Simulation summary

Within DFT (r2SCAN), F in an interstitial position (F(i)) in NiCo7Si16 in Fm-3m, cubic (remark: with the framework broken) is found to have a binding energy E_b of one inserted F atom of -0.26 eV. Within G₀W₀@r2SCAN, TmSm3O6 in R-3, rhombohedral (remark: 4f levels left out) is found to have a calculated G₀W₀ quasiparticle band gap of 6.11 eV. CuBi8Ca8K7Cl48 in P1, triclinic was studied in HSEsol, where its ρ equals 2.93 g/cc and its formation energy ΔE_cp relative to the most competing phases equals 6 meV/atom. GaSr3P3(0 0 1) in Cmce, orthorhombic was studied in DFT (r2SCAN), where its ionisation energy equals 3.4 eV.